DFT results

crystal	space group	system	theory	result
MgZn<sub>2</sub>Te<sub>3</sub>	Cc, No. 9	N-for-Te substitution (NTe), at (0.37, 0.41, 0.11) on Wyckoff site 4a, growth optimized to form this defect	r²SCAN+rVV10 with HSE06 band edges	defect formation energy at the valence band maximum (q = 0) 2.46 eV; defect formation energy at the valence band maximum (q = -1) 2.54 eV
lithium boronitride	P2<sub>1</sub>/c, No. 14	B-on-N antisite (BN), 4e (0.07, 0.56, 0.78), under optimal growth conditions for forming this defect	r²SCAN with HSE06 band edges	defect formation energy at the valence band maximum (q = +2) 2.21 eV; defect formation energy at the valence band maximum (q = +1) 2.27 eV; defect formation energy at the valence band maximum (q = 0) 3.25 eV; defect formation energy at the valence band maximum (q = -1) 5.83 eV; defect formation energy at the valence band maximum (q = -2) 9.38 eV
CdGaAsS	R3m, No. 160	Ga-on-Cd antisite (GaCd), in the growth regime where the defect forms most readily	r²SCAN with HSE06 band edges	defect formation energy at the valence band maximum (q = +1) -0.69 eV; defect formation energy at the valence band maximum (q = 0) 0.69 eV
Tb<sub>2</sub>Ti<sub>2</sub>O<sub>5</sub>S<sub>2</sub>	I4/mmm, No. 139	O-on-S antisite (OS), in the growth regime where the defect forms most readily	r²SCAN with HSE06 band edges	defect formation energy at the valence band maximum (q = +1) 0.84 eV; defect formation energy at the valence band maximum (q = 0) 0.88 eV